Calculated properties

formula, space group, theory, abs(C_Q) for Sb [MHz], highest-frequency Sb NQR line [MHz]
CeNa3Sb3Se8, R-3m, r2SCAN+rVV10, 26.6, 7.73